Q: What does spin-polarised G₀W₀@r²SCAN (with r²SCAN+U's spin-orbit coupling added) give for wolframite-type FeVO4 (space group P2/c) (start: r²SCAN)?
A: The band gap by G0W0 from r2SCAN with spin-orbit coupling is 2.14 eV, the splitting of the conduction edge between the spins by G0W0 from r2SCAN with spin-orbit coupling is 0.00 eV and the margin from the conduction edge up to the lowest empty d level by G0W0 from r2SCAN with spin-orbit coupling is 0.00 eV.

Task: estimate the spin-polarised G₀W₀@r²SCAN (with r²SCAN+U's spin-orbit coupling added) result for VGa3Sb4 (space group P-43m) (start: r²SCAN).
Answer: band gap by G0W0 from r2SCAN with spin-orbit coupling 0.87 eV, splitting of the conduction edge between the spins by G0W0 from r2SCAN with spin-orbit coupling 0.00 eV and margin from the conduction edge up to the lowest empty d level by G0W0 from r2SCAN with spin-orbit coupling 0.08 eV